First-principles data

formula  space group  case  functional  remark  result
Hf$_2$Ge  I4/mcm  Zn$_{\mathrm{Ge}}$ defect, 1 out of 8  r2SCAN  -  a 6.614 Å; c-axis lattice parameter 5.275 Å; mean dopant–neighbour distance over the 10 closest atoms 2.782 Å; relative change in volume per atom 0.186 %
Ag2CdGeS4  I-42m  Pb substituting for Ag, 1 in 8  r2SCAN  -  a 5.651 Å; c-axis lattice parameter 11.94 Å; mean dopant–neighbour distance over the 4 closest atoms 2.817 Å; relative change in volume per atom 3.561 %
HfTi$_2$GeO$_8$  Pmm2  Bi$_{\mathrm{Ge}}$ defect, 1 out of 4  r2SCAN  -  a 3.823 Å; unit-cell parameter b 3.813 Å; c-axis lattice parameter 10.09 Å; mean dopant–neighbour distance over the 6 closest atoms 2.195 Å; relative change in volume per atom 3.471 %
Ru$_2$Al$_3$  I4/mmm  Cr$_{\mathrm{Al}}$ defect (next to 6 Al and 8 Ru), 1 out of 15  PBEsol  -  a 3.067 Å; c-axis lattice parameter 14.28 Å; mean dopant–neighbour distance over the 14 closest atoms 2.769 Å; relative change in volume per atom -0.235 %
ZrTi$_3$Pd$_4$In$_2$Sb$_2$  C2  -  HSE06  -  a 8.755 Å; unit-cell parameter b 12.45 Å; c-axis lattice parameter 6.183 Å; crystal density 7.889 g/cm³; average nearest-neighbor distance 2.663 Å; average distance from Zr to its 10 nearest neighbors 2.952 Å
Sb$_3$Se$_4$  R$\bar{3}$m  -  r²SCAN+D3(BJ)  -  a 4.199 Å; c-axis lattice parameter 37.17 Å; crystal density 5.979 g/cm³; average nearest-neighbor distance 2.838 Å; mean spacing of neighbouring layers 12.39 Å
Ta$_4$NbV$_3$C$_8$  Pmm2  -  r2SCAN  -  a 3.094 Å; unit-cell parameter b 8.726 Å; c-axis lattice parameter 6.170 Å
Pd$_9$Ni$_2$Te  P4/mmm  Pt$_{\mathrm{Pd}}$ defect (site 2 of 4), 1 out of 18  r2SCAN  doubtful: the cells may be in different spin or electronic states, so their differences needn't come from the stated change  a 3.920 Å; c-axis lattice parameter 11.71 Å; mean dopant–neighbour distance over the 12 closest atoms 2.717 Å; relative change in volume per atom 0.639 %
WMo  Cmme  -  r2SCAN  -  a 3.162 Å; unit-cell parameter b 4.485 Å; c-axis lattice parameter 8.932 Å; crystal density 14.67 g/cm³; average nearest-neighbor distance 2.733 Å; shortest interatomic contact 2.730 Å
Zn$_4$Se$_3$Te  Amm2  -  r2SCAN  -  a 4.092 Å; unit-cell parameter b 8.179 Å; c-axis lattice parameter 11.55 Å
α-ditantalum carbide  -  Cd$_{\mathrm{Ta}}$ defect, 1 out of 18  r2SCAN  -  a 3.117 Å; c-axis lattice parameter 4.959 Å; mean dopant–neighbour distance over the 3 closest atoms 2.436 Å; relative change in volume per atom 0.816 %
Ag$_2$SiSe$_3$  Cm  -  r2SCAN  -  a 7.405 Å; unit-cell parameter b 12.08 Å; c-axis lattice parameter 3.883 Å; crystal density 5.400 g/cm³; average nearest-neighbor distance 2.398 Å; average distance from Ag to its 4 nearest neighbors 2.648 Å
In$_2$GaAsSb$_2$  I$\bar{4}$m2  -  r2SCAN  -  a 4.432 Å; c-axis lattice parameter 18.83 Å; crystal density 5.549 g/cm³; average nearest-neighbor distance 2.672 Å; shortest interatomic contact 2.671 Å
6R-tantalum(IV) selenide  -  P$_{\mathrm{Se}}$ defect (site 1 of 4), 1 out of 16  r²SCAN+D3(BJ)  -  a 3.465 Å; c-axis lattice parameter 37.62 Å; mean dopant–neighbour distance over the 3 closest atoms 2.438 Å; relative change in volume per atom -0.645 %
La3Rh2Pt7  C2/m  -  r2SCAN  -  a 9.422 Å; unit-cell parameter b 5.440 Å; c-axis lattice parameter 9.452 Å
M'-gadolinium orthotantalate  -  La$_{\mathrm{Gd}}$ defect, 1 out of 4  PBEsol  -  a 5.183 Å; unit-cell parameter b 5.526 Å; c-axis lattice parameter 5.365 Å; mean dopant–neighbour distance over the 8 closest atoms 2.457 Å; relative change in volume per atom 2.279 %
Zn2SiO4  I-42d  Ni substituting for Zn, 1 in 8  r2SCAN  -  a 6.980 Å; c-axis lattice parameter 6.503 Å; mean dopant–neighbour distance over the 4 closest atoms 1.958 Å; relative change in volume per atom 0.019 %
NiV$_2$Se$_6$  C2/m  -  r²SCAN+D3(BJ)  -  a 12.34 Å; unit-cell parameter b 3.218 Å; c-axis lattice parameter 10.04 Å
GdAlO$_3$ (gadolinium orthoaluminate)  R$\bar{3}$c  -  PBEsol  -  a 5.284 Å; c-axis lattice parameter 12.69 Å
HfSiC2  P63mc  -  r2SCAN  -  a 3.299 Å; c-axis lattice parameter 22.19 Å
LiHg$_{11}$Se$_6$Te$_6$  Cm  closely spaced dopants  r2SCAN  -  a 7.764 Å; unit-cell parameter b 13.44 Å; c-axis lattice parameter 29.39 Å; minimum distance between the two lithium atoms 4.213 Å
L12 titanium trialuminide  -  Au$_{\mathrm{Al}}$ defect, 1 out of 24  r2SCAN  -  a 3.958 Å; mean dopant–neighbour distance over the 12 closest atoms 2.806 Å; relative change in volume per atom 0.109 %
Ca$_6$TaO$_8$  I4/mmm  P$_{\mathrm{O}}$ defect (6-fold site), 1 out of 16  r2SCAN  -  a 6.856 Å; c-axis lattice parameter 9.714 Å; mean dopant–neighbour distance over the 6 closest atoms 2.555 Å; relative change in volume per atom 7.096 %
scheelite-type yttrium vanadate  -  Ta$_{\mathrm{V}}$ defect, 1 out of 4  r2SCAN  -  a 5.082 Å; c-axis lattice parameter 11.14 Å; mean dopant–neighbour distance over the 4 closest atoms 1.862 Å; relative change in volume per atom 1.597 %